An ordered monolayer of the alcohol C18H38O (R-OH → RO* + H*, R = octadecyl, H* on a surface anion) on uncoated rutile-phase SnO2(110) (grafting density 2.33 molecules/nm², 1 per simulation cell) was studied in BEEF-vdW on rev-vdW-DF2 geometries (remark: not checked against measurements; sensitive to the slab's thickness), where its energy of reaction per attached molecule starting from the unfunctionalised substrate and the gas (negative if downhill) equals -2.62 eV.
An ordered monolayer of the thiol C6H6S (R-SH → RS* + H*, R = phenyl, H* on a surface anion) on pristine m-ZrO2(001) (grafting density 3.73 molecules/nm², 1 per simulation cell) was studied in rev-vdW-DF2 (remark: not checked against measurements; the surface may rebuild to a lower form), where its energy of reaction per attached molecule starting from the unfunctionalised substrate and the gas (negative if downhill) equals -1.57 eV and its area-normalised energy of reaction between the uncoated substrate and the vapour (negative when exothermic) equals -5.9 eV/nm².
Within rev-vdW-DF2, an ordered monolayer of the sulfonic acid C10H5F17O3S (R-SO3H → RSO3* + ½ H2, R = 1H,1H,2H,2H-perfluorodecyl) on clean aluminum (111) surface (grafting density 2.42 molecules/nm², 1 per simulation cell) (remark: not checked against measurements; a thicker slab binds a little more weakly) is found to have an energy of reaction per attached molecule starting from the unfunctionalised substrate and the gas (negative if downhill) of -2.61 eV and an area-normalised energy of reaction between the uncoated substrate and the vapour (negative when exothermic) of -6.3 eV/nm².
Within BEEF-vdW on rev-vdW-DF2 geometries, an ordered monolayer of the phosphonic acid C6H2F5O3P (R-PO(OH)2 → RPO3H* + ½ H2, R = pentafluorophenyl) on adsorbate-free RuAl(110) (grafting density 3.19 molecules/nm², 2 per simulation cell) (remark: not checked against measurements; r2SCAN+rVV10's magnetism here may be an artefact) is found to have an energy of reaction per attached molecule starting from the unfunctionalised substrate and the gas (negative if downhill) of -1.89 eV and a work function Φ of the uncoated substrate of 4.91 eV.
An ordered monolayer of the sulfonic acid C8H18O3S (R-SO3H → RSO3* + ½ H2, R = octyl) on bare Ta(110) (3.72 molecules per nm², 2 per cell) was studied in BEEF-vdW on rev-vdW-DF2 geometries (remark: not checked against measurements), where its energy of reaction per attached molecule starting from the unfunctionalised substrate and the gas (negative if downhill) equals -2.73 eV and its work function Φ of the uncoated substrate equals 5.01 eV.
An ordered monolayer of the thiol C10H5F17S (R-SH → RS* + H*, R = 1H,1H,2H,2H-perfluorodecyl, H* on a surface anion) on α-Al2O3 (surface orientation (1-102), no adsorbates) (grafting density 2.74 molecules/nm², 2 per simulation cell) was studied in rev-vdW-DF2 (remark: not checked against measurements), where its energy of reaction per attached molecule starting from the unfunctionalised substrate and the gas (negative if downhill) equals -2.15 eV and its area-normalised energy of reaction between the uncoated substrate and the vapour (negative when exothermic) equals -5.9 eV/nm².